Task: estimate the DFT-LDA result for manganese replacing nickel at a Σ9 (221)/[1-10] symmetrical tilt grain boundary in NiAl with the CsCl structure (with 1.35 solute atoms per square nanometre) (remark: a lower structure may exist).
Answer: m_Mn, magnetic moment of the Mn solute 2.31 Bohr magnetons

Q: What does GGA-PBEsol give for Mn_Al at the Σ7 (321)[-111] STGB in CsCl-type RuAl (with 3.0 solute atoms per square nanometre) (remark: the solute's site lies off the boundary plane)?
A: The m_Mn, magnetic moment of the Mn solute is 2.60 Bohr magnetons.

Task: estimate the r2SCAN meta-GGA result for Mn substituting for Cu at the Σ5 (310)[001] symmetric tilt grain boundary in θ-CuAl2 (with 2.2 solute atoms per square nanometre) (remark: may include another fault beside the boundary; the solute's site lies off the boundary plane; the functionals differ on the solute's moment).
Answer: m_Mn, magnetic moment of the Mn solute 2.51 Bohr magnetons